Calculated properties

compound, space group, system, method, remark, result
Mo2Re2S5Te3, "Pm, #6", "neutral Re vacancy defect (4-fold site), 48-atom supercell, elemental reference states", r2SCAN+rVV10, -, formation energy 1.45 eV
Rb2LiRhBr6, P-3m1, "(11-20) surface, 10.9 Å film", HISS, -, valence band maximum below the vacuum level 7.38 eV
SrMg5P4(11-20) surface, "P-3m1, #164", 4.2 Å thick, HISS, -, computed direct band gap 2.321 eV
Ta8Rh(110) surface, "I4/mmm, #139", 13.6 Å thick, r2SCAN, -, vacuum work function 4.84 eV
MoN, "P63/mmc, #194", -, PBEsol, -, DOS within ~0.4 eV of EF 0.432 states/eV per atom
BaMgAu, "P-6m2, #187", "Ba-site La, 1 out of 8", r2SCAN, -, lattice parameter along the a axis 4.794 Å; c-axis length 4.606 Å; mean dopant-site bond length (CN = 12) 3.485 Å; volume change per atom -3.082 %
V3Mo2Rh, P4/mmm, "(110) surface, 4.3 Å film", r2SCAN+SOC, -, computed Eg 0.00 eV
YAu2In, -, "film, in (110) orientation,, around 7 Å in thickness", HISS, -, vacuum work function 3.91 eV
MgCe2Ni2(100) surface, "P4/mbm, #127", 11.2 Å thick, r2SCAN, doubtful: the cell isn't fully relaxed, DOS within ~0.2 eV of EF 1.464 states/eV per atom; spin polarization ratio near the Fermi energy 36.32 %; largest atomic spin magnetic moment 0.953 Bohr magnetons
Fr2NbSeBr5, I4mm, "neutral He interstitial, 36-atom cell", DD-PBE0, -, computed maximum gap around the Fermi energy 3.248 eV; computed HOMO-LUMO gap 3.248 eV
CoCu2Al(010) surface, "C2/m, #12", 5.4 Å thick, r2SCAN+rVV10, -, vacuum work function 4.23 eV
WMo2Se3Te3, -, "neutral Te-on-Se antisite (next to 3 Mo) in a sheet, 27-atom cell", HSE06, -, z_max − z_min of the atomic positions 3.793 Å; mean outward NN displacement Δr around the defect 0.022 Å; maximum displacement of a host atom from its unrelaxed position 0.066 Å
Hf2TiSe4Te2, "C2/m, #12", -, optB86b-vdW, -, DOS within ~0.2 eV of EF 0.274 states/eV per atom
Zr10AlSn5, "Amm2, #38", two solute atoms far from each other, r2SCAN+SOC, -, DOS within ~0.4 eV of EF 0.566 states/eV per atom
PdNi7, "Fm-3m, #225", -, r2SCAN, "doubtful: the average over energy may be far from the value at the Fermi level itself, and can even change the other way", spin polarization ratio near the Fermi energy -73.62 %
Pt3In2, "P63/mmc, #194", "Pt-site Pd, 1 out of 24", PBEsol, -, substitution energy E_sub -0.10 eV
CaSc4Zn5(110) surface, "P4/mmm, #123", 7.1 Å thick, LDA, doubtful: it includes the strain energy of another functional's geometry, surface formation energy 1.34 J/m^2
ScInAl2N4, "C2/m, #12", "Al-site Pb, 1 out of 8", r2SCAN, -, cell spin magnetic moment 1 Bohr magnetons; largest atomic spin magnetic moment 0.190 Bohr magnetons
Hf3C2(11-20) surface, "R-3m, #166", 6.5 Å thick, PET-OMAD-S (machine-learned potential), -, surface formation energy 2.81 J/m^2
Nb3Fe7CoAl, "P3m1, #156", "neutral Fe vacancy defect (next to 1 Co and 5 Fe), calculated in a cell of 36 atoms", PBEsol, not the ground state; doubtful, DOS within ~0.4 eV of EF 1.114 states/eV per atom; spin polarization ratio near the Fermi energy 3.53 %; cell spin magnetic moment 8.346 Bohr magnetons; largest atomic spin magnetic moment 1.526 Bohr magnetons
NbSi4C5, "I-4m2, #119", -, LDA, -, DOS within ~0.4 eV of EF 0.287 states/eV per atom
YScNb2O8, P2, -, r2SCAN, -, ΔEf -3.44 eV per atom
La7RuPt4, "Cm, #8", "Pt-site Ni (site 4 of 4), 1 out of 12", HSEsol, -, DOS within ~0.4 eV of EF 0.603 states/eV per atom
HfTe, P-6m2, "(11-20) surface, 5.5 Å film", LDA, -, computed Eg 0.00 eV